First-principles data

When a ferroelectric o-phase (Pca21) HfO<sub>2</sub> (001) layer between two grounded Ti (0001) contacts (8 cation planes thick, hcp Ti strained to fit the film, abrupt single-domain model, polarization counted from cubic fluorite) is calculated with LDA on r2SCAN+rVV10 geometries (remark: not checked against measurements), the out-of-plane internal field E<sub>int</sub> in the film (positive if parallel to the polarization) is -1.0 MV/cm. We ran RPBE on r2SCAN+rVV10 geometries on a parallel-plate capacitor of wurtzite-type Al<sub>0.86</sub>Sc<sub>0.14</sub>N(0001) with both Al(111) plates grounded (8 cation planes thick, ordered alloy with zigzag chains of the rarer cation, fcc Al strained to fit the film, abrupt single-domain model) (remark: not checked against measurements; an electrode reconstructed) and found that its out-of-plane internal field E<sub>int</sub> in the film (positive if parallel to the polarization) is 1.3 MV/cm. We ran PBEsol on r2SCAN+rVV10 geometries on a shorted capacitor of polar (Pca21) Hf0.5Zr0.5O2 (001) between CoAl(110) electrodes (8 cation planes thick, ordered alloy, CsCl-type CoAl strained to fit the film, abrupt single-domain model, polarization counted from cubic fluorite) (remark: not checked against measurements; the electrode is strained by up to 6.9%; sensitive to spin) and found that its out-of-plane internal field E<sub>int</sub> in the film (positive if parallel to the polarization) is 6.1 MV/cm. We ran PBEsol on r2SCAN+rVV10 geometries on a parallel-plate capacitor of wurtzite-type Al<sub>0.67</sub>Sc<sub>0.33</sub>N(0001) with both Mo(110) plates grounded (8 cation planes thick, ordered alloy with zigzag chains of the rarer cation, bcc Mo strained to fit the film, single domain, with Si in place of all the outermost cations at its top interface, polarized away from the top interface) (remark: not checked against measurements; an interface reacted) and found that its out-of-plane internal field E<sub>int</sub> in the film (positive if parallel to the polarization) is 3.0 MV/cm. When a ferroelectric Pca2_1 ZrO<sub>2</sub>(001) film sandwiched between N-terminated ZrN(111) electrodes under short-circuit conditions (8 cation planes thick, rock-salt ZrN strained to fit the film, single domain, polarization counted from cubic fluorite) is calculated with TASK on r2SCAN+rVV10 geometries (remark: not checked against measurements; the electrode is strained by up to 6.2%; an electrode reconstructed; an interface reacted), the out-of-plane internal field E<sub>int</sub> in the film (positive if parallel to the polarization) is -4.2 MV/cm. We ran PBEsol on r2SCAN+rVV10 geometries on a capacitor at V = 0 (film: wurtzite Al<sub>0.67</sub>Sc<sub>0.33</sub>N (0001), both electrodes: TiN (111) with Ti termination) (8 cation planes thick, ordered alloy with zigzag chains of the rarer cation, rock-salt TiN strained to fit the film, abrupt single-domain model, with Pt in place of the metal of the electrode's first plane at its top interface, polarized toward the top interface) (remark: not checked against measurements; the electrode is strained by up to 5.6%; an electrode reconstructed) and found that its out-of-plane internal field E<sub>int</sub> in the film (positive if parallel to the polarization) is 8.5 MV/cm. When a shorted Hf<sub>0.5</sub>Zr<sub>0.5</sub>O<sub>2</sub>-based FeCAP (Pca21 phase, (111) orientation) with Ir(111) electrodes (6 cation planes thick, ordered alloy, fcc Ir strained to fit the film, abrupt single-domain model, polarization counted from cubic fluorite, with 1/2 O removed and 1/2 F added for each outermost cation at its top interface, polarized away from the top interface) is calculated with LDA on r2SCAN+rVV10 geometries (remark: not checked against measurements), the out-of-plane internal field E<sub>int</sub> in the film (positive if parallel to the polarization) is 2.7 MV/cm. When a (100) slab of the tetragonal P42/nmc polymorph of ZrO<sub>2</sub> between short-circuited Ir(110) capacitor plates (8 cation planes thick, clamped to the polar phase's lattice, pseudocubic indices, fourfold axis in the plane along the polar phase's long axis, fcc Ir strained to fit the film, abrupt single-domain model) is calculated with LDA on r2SCAN+rVV10 geometries (remark: not checked against measurements), the electric field across the film thickness (magnitude) is 0.4 MV/cm. When a capacitor at V = 0 (film: wurtzite Zn<sub>0.67</sub>Mg<sub>0.33</sub>O (0001), both electrodes: VN (111) with V termination) (8 cation planes thick, ordered alloy with zigzag chains of the rarer cation, rock-salt VN strained to fit the film, single domain) is calculated with r2SCAN+rVV10 (remark: not checked against measurements; an electrode reconstructed; an interface reacted; carriers spilled into the film in r2SCAN+rVV10, so barriers and fields reflect a pinned band edge, not the interface), the out-of-plane internal field E<sub>int</sub> in the film (positive if parallel to the polarization) is 10.0 MV/cm. We ran TASK on r2SCAN+rVV10 geometries on a short-circuited asymmetric capacitor of tetragonal PbTiO<sub>3</sub> (001) (P4mm) on SrRuO<sub>3</sub>(001) with SrO termination, topped by Pd(001) (17 cation planes thick, ending in TiO2, cubic perovskite SrRuO3 and fcc Pd strained to fit the film, abrupt single-domain model, polarized toward the top interface) (remark: not checked against measurements; sensitive to spin; a band edge is near the Fermi level in r2SCAN+rVV10, so carriers may spill into the film) and found that its out-of-plane internal field E<sub>int</sub> in the film (positive if parallel to the polarization) is -4.8 MV/cm. We ran RPBE on r2SCAN+rVV10 geometries on a short-circuited thin-film capacitor of (001)-oriented P4mm KNbO<sub>3</sub> contacted by the SrO planes of two SrNbO<sub>3</sub>(001) electrodes (17 cation planes thick, ending in NbO2, cubic perovskite SrNbO3 strained to fit the film, started as one domain, polarity named as it started) (remark: not checked against measurements; the film split into two opposed domains, so its polarization and field are only means; sensitive to the k-mesh; carriers spilled into the film in r2SCAN+rVV10, so barriers and fields reflect a pinned band edge, not the interface; rough, as the potential in the film isn't linear) and found that its out-of-plane internal field E<sub>int</sub> in the film (positive if parallel to the polarization) is 0.3 MV/cm. When FE ZrO<sub>2</sub>(001) (Pca2_1) between Si-terminated CoSi<sub>2</sub>(001) plates with no voltage across them (8 cation planes thick, fluorite-type CoSi2 strained to fit the film, abrupt single-domain model, polarization counted from cubic fluorite) is calculated with TASK on r2SCAN+rVV10 geometries (remark: not checked against measurements), the out-of-plane internal field E<sub>int</sub> in the film (positive if parallel to the polarization) is 0.6 MV/cm. We ran TASK on r2SCAN+rVV10 geometries on a capacitor stack at 0 V (film: wurtzite AlN (0001), both electrodes: Ru (0001)) (8 cation planes thick, hcp Ru strained to fit the film, abrupt single-domain model, with 1/3 N removed for each outermost cation at its top interface, polarized toward the top interface) (remark: not checked against measurements) and found that its out-of-plane internal field E<sub>int</sub> in the film (positive if parallel to the polarization) is -15.4 MV/cm. We ran TASK on r2SCAN+rVV10 geometries on a shorted capacitor of polar (Pca21) Hf0.5Zr0.5O2 (001) on Ti-ended TiN(111) and under Ta(110) (8 cation planes thick, ordered alloy, rock-salt TiN and bcc Ta strained to fit the film, abrupt single-domain model, polarization counted from cubic fluorite, polarized toward the top interface) (remark: not checked against measurements) and found that its out-of-plane internal field E<sub>int</sub> in the film (positive if parallel to the polarization) is 4.4 MV/cm. We ran r2SCAN+rVV10 on a ferroelectric o-phase (Pca21) Hf<sub>0.5</sub>Zr<sub>0.5</sub>O<sub>2</sub> (001) layer between two grounded Mo (110) contacts (8 cation planes thick, ordered alloy, bcc Mo strained to fit the film, abrupt single-domain model, polarization counted from cubic fluorite, with Hf in place of all the outermost cations at its top interface, polarized away from the top interface) (remark: not checked against measurements) and found that its out-of-plane internal field E<sub>int</sub> in the film (positive if parallel to the polarization) is 0.4 MV/cm. We ran r2SCAN+rVV10 on a short-circuited asymmetric capacitor of tetragonal PbTiO<sub>3</sub> (001) (P4mm) on SrRuO<sub>3</sub>(001) with SrO termination, topped by Ag(001) (17 cation planes thick, ending in TiO2, cubic perovskite SrRuO3 and fcc Ag strained to fit the film, abrupt single-domain model, polarized away from the top interface, reached by spontaneous reversal from the opposite polarity) (remark: not checked against measurements; the top electrode is strained by up to 5.0%; sensitive to the k-mesh; carriers spilled into the film in r2SCAN+rVV10, so barriers and fields reflect a pinned band edge, not the interface) and found that its out-of-plane internal field E<sub>int</sub> in the film (positive if parallel to the polarization) is -3.7 MV/cm.